According to ωB97M-V//ωB97X-D3(BJ), the gas-phase dissociative electron attachment e⁻ + SH(NEt2) → SH + NEt2⁻ (remark: not checked against measurements) has a thermodynamic energy threshold E_thr at 0 K of 1.85 eV.
At the RPBE//rev-vdW-DF2 level, the reaction CH2CH* → CH2C* + H* on Co/Si-terminated CoSi2(110) shows an activation energy from the adsorbed reactant of 1.31 eV.
According to r2SCAN, Ta (Im-3m) (in uniaxial strain normal to (110), lateral lattice held) has a stiffness of the softest long-wavelength acoustic mode at a tensile strain of 6% of 35.8 GPa.
According to RPBE, SiC (F-43m) (in shear on (111) along [-1-12], other stresses relaxed) has a true shear stress at a shear strain of 21% of 37.8 GPa, a true shear stress at a shear strain of 24.5% of 43.0 GPa, a true shear stress at a shear strain of 28% of 46.6 GPa, a true shear stress at a shear strain of 29.5% of 47.1 GPa, a true shear stress at a shear strain of 31.5% of 46.2 GPa and a true shear stress at a shear strain of 35% of 38.3 GPa.
At the scalar-relativistic MP2 level, a pair of neutral Cd and Ba atoms in vacuum (lowest electronic state found, relative to the separated-atom limit) (remark: not checked against measurements; less sure, as one determinant describes the pair poorly) shows an interaction energy ΔE_int at 0.6 Å of 2015.2 eV, an interaction energy ΔE_int at 3.25 Å of 0.550 eV and an interaction energy ΔE_int at 3.5 Å of 0.364 eV.
According to PBEsol ΔSCF on r2SCAN+rVV10 geometries, an O atom (bonded to 2 H, and to Al of the surface; donating an H bond to O) of intact adsorbed H2O on pristine surface of amorphous Al2O3 (adsorbed at a surface density of 0.90 × 10¹⁴ per cm²) (remark: one small patch, and a learned potential made the glass; at best metastable, as a reacted form is lower) has an O 1s binding energy (referenced to the vacuum level of the adsorbate-free surface, calibrated to one measured line) of 539.89 eV and an O 1s core-level shift with respect to the substrate line of 3.00 eV.
At the PBE0-D3(BJ)//ωB97X-D3(BJ) level, gaseous GeF4(OH2) (name: aquatetrafluorogermanium) (remark: not checked against measurements) shows an IE_v of 13.44 eV, a VEA of 0.26 eV, an EA (adiabatic, anion made up of loosely associated fragments) of 1.70 eV and an anion VDE (anion is a weakly bound complex of fragments) of 4.25 eV.
According to HSE06 on r2SCAN geometries, a Ga atom (bonded to 4 O at 1.82 to 1.92 Å) in amorphous InGaZnO4 with a low mass density of 5.24 g cm⁻³ (quenched sample no. 7, free of defects) (remark: such values missed their lab check; a learned potential made the glass) has a quadrupole interaction constant C_Q of the ⁷¹Ga nucleus of 15.4 MHz.
According to HSE06 on r2SCAN geometries, an O atom (bonded to 1 In and 2 Ga; 2.90 Å from the defect) at an O vacancy (charge 0; the missing O was bonded to 2 In and 1 Ga; nearest metals Ga at 1.7 Å, In at 1.9 Å, In at 2.0 Å, Ga at 3.7 Å and In at 3.7 Å) in amorphous In-Ga oxide (In:Ga = 1:1) (remark: such values missed their lab check; a learned potential made the glass; the structure isn't a minimum in HSE06) has a ¹⁷O quadrupolar coupling constant C_Q of 5.91 MHz.
At the HSE06 level, a H atom occupying a Se lattice site in 3R-indium(II) selenide (at the 3a Wyckoff position with 3 In nearest neighbours, average distance 2.65 Å) (remark: a further charge may be stable; this method missed its lab check) shows a most positive stable charge of 1 e and a lowest thermodynamically stable charge state of -1 e.
At the r2SCAN molecular dynamics level, one impact of a neutral 25 eV Ar atom on initially bare Si(100), with buckled dimers (p(2×2)), after adding 10.2 Cl per nm² (incident along the normal, aimed at a point 0.1 Å from the highest Si atom, on a line that passes 1.85 Å from Cl 1.0 Å above the top and 0.10 Å from Si at the top, slab at 0 K, depths below the host's highest atom, negative above it) (remark: one trajectory, not a mean) shows a total kinetic energy of the slab atoms after 1.2 fs of 0.00 eV, a total kinetic energy of the slab atoms after 7.1 fs of 0.00 eV, a total kinetic energy of the slab atoms after 13.1 fs of 0.01 eV, a total kinetic energy of the slab atoms after 19.2 fs of 0.19 eV, a total kinetic energy of the slab atoms after 26.5 fs of 2.32 eV and a total kinetic energy of the slab atoms after 30.4 fs of 6.21 eV.
At the HSE06 on r2SCAN geometries level, an O atom (bonded to 1 In and 3 Zn; to 1 In and 4 Zn without the defect; 2.85 Å from the defect) at an O vacancy holding one H (charge -1; as H on metal; the missing O was bonded to 1 In and 3 Zn; nearest metals Zn at 1.9 Å, Zn at 2.0 Å, Zn at 2.1 Å, In at 2.1 Å and Zn at 3.0 Å) in amorphous InZnO_x (In/Zn = 1/3) (remark: such values missed their lab check; a learned potential made the glass; it may ionize in a larger cell; metals trap two of the electrons, and in HSE06 such forms are almost never as stable as charge +1) shows a ¹⁷O quadrupolar coupling constant C_Q of 2.80 MHz.
At the r2SCAN on r2SCAN+rVV10 geometries level, the reaction B-O + HCl → B-Cl + H-O of one molecule with one B-O bond in BPSG with an atomic ratio B:P:Si = 3:2:14 (modeled as Si28B6P4O75) (single representative site, bond length 1.38 Å, bond angle 142° at the leaving O, nearest neighbors 3 O for the attacked B and 1 B and 1 P for the leaving O) (remark: the same calculation in r2SCAN+rVV10 missed its lab check on reaction energies; the glass is a bond-switching model) shows a reaction energy relative to the gas-phase molecule and the pristine glass (negative = exothermic) of 0.81 eV.
At the r2SCAN-D4//ωB97X-D3(BJ) level, the gas-phase oxidative addition CoCp(CO) + NH3 → CoH(NH2)Cp(CO) (remark: the same calculation in ωB97M-V missed its lab check on activation energies) shows a ΔH‡ (298 K, singlet path, vs. separated reactants) of 45.3 kJ/mol.
At the r2SCAN level, a C vacancy near the interface of SiO2 on 4H-SiC(11-20) (2.2 Å into the 4H-SiC from interface 2, at a site bonded to 4 Si, Fermi level at the VBM of 4H-SiC, against graphite) (remark: one site in one model; the defect moves or rebonds away from this site; a charge may be bound only by the small cell; not checked against measurements) shows an E^f (q = -1) of 4.79 eV.
According to HSE06 on r2SCAN geometries, an O atom (bonded to 1 In and 2 Ga; 3.78 Å from the defect) at interstitial H (charge -1; as a hydroxyl; nearest metals In at 2.6 Å, In at 2.8 Å, Ga at 2.9 Å, Ga at 3.0 Å and Ga at 3.4 Å) in amorphous InGaO_x (In/Ga = 1/2) (remark: such values missed their lab check; a learned potential made the glass; metals trap two of the electrons, and in HSE06 such forms are almost never as stable as charge +1) has a ¹⁷O quadrupolar coupling constant C_Q of 3.28 MHz.
At the HSE06 level, diffusion of O-site N via O vacancies in rutile germanium oxide (#136) (path: the lowest for long-range travel, charge +1) (remark: not checked against measurements) shows a migration energy of 2.68 eV.
According to PBE0-D3(BJ)//ωB97X-D3(BJ), the gas-phase dissociative ionization e⁻ + ZnCl(Me-amd) → Zn(Me-amd)⁺ + Cl + 2 e⁻ (Me-amd: N,N'-dimethylacetamidinato) (remark: not checked against measurements) has a thermodynamic energy threshold E_thr at 0 K of 11.18 eV.
According to LAK on r2SCAN geometries, a Zn atom (bonded to 4 O; 3.95 Å from the defect) at an O vacancy holding one H (charge +1; as H on metal; the missing O was bonded to 1 In, 1 Ga and 2 Zn; nearest metals Zn at 2.0 Å, Zn at 2.0 Å, In at 2.5 Å, Ga at 2.9 Å and Ga at 3.2 Å) in amorphous mixed oxide of indium, gallium and zinc in the atomic proportions 3:1:2 (remark: such values missed their lab check; a learned potential made the glass) has a ⁶⁷Zn quadrupolar coupling constant C_Q of 27.6 MHz.
According to PBE0-D3(BJ)/SMD//B3LYP-D4 with 12 explicit outer waters, the aqueous equilibrium [Ir(NH3)(H2O)5]³⁺ + NH3 ⇌ [Ir(NH3)2(H2O)4]³⁺ + H2O (remark: the same calculation in ωB97M-V/SMD missed its lab check; the method's mean absolute error on like measurements is 2.2 log units) has a common logarithm of the equilibrium binding constant at 25 °C of 11.2.
According to r2SCAN+rVV10 on rescaled r2SCAN geometries, H trapped at a vacancy in cubic metallic rhodium (Rh) (#225) (exposed to H2 gas at 1 bar, equilibrium vacancy population, compound formation suppressed) (remark: not checked against measurements) has a log10 of the hydrogen solubility (atoms per host atom) at 100 °C of -25.6, a log10 of the hydrogen solubility (atoms per host atom) at 400 °C of -15.3 and a log10 of the hydrogen solubility (atoms per host atom) at 800 °C of -10.5.
At the r2SCAN+rVV10 level, tetrakis(dimethylamido)titanium adsorbed on a-Si3N4 surface bearing 4.3 NH2 groups and 4.3 NH groups per nm² (A = 1.16 nm² per cell) (remark: not checked against measurements; one patch of a glass that a learned potential made; the slab has a lower form) shows an E_ads of the molecule (negative = bound) of -0.92 eV.
At the ωB97M-V/SMD//B3LYP-D4 level, the aqueous reaction CH3C(O)OOH + SiHF2(GeH3) → CH3COOH + SiHF2(OGeH3) (undissociated molecules at 1 mol/L in pure water, no explicit solvent) (remark: checked against only a few measurements) shows a free energy of reaction ΔG_r (T = 25 °C) of -483.2 kJ/mol and a ΔE_rxn (electronic) of -491.1 kJ/mol.
At the rev-vdW-DF2 level, C2H5 adsorbed on Al3Sc(111) exposing both Al and Sc atoms shows a d_min(C–Al), adsorbate C to surface Al of 2.14 angstrom, a d_min(C–Sc), adsorbate C to surface Sc of 2.46 angstrom, a maximum C–H bond distance in the adsorbate of 1.12 angstrom and a carbon–carbon bond length in the adsorbate of 1.53 angstrom.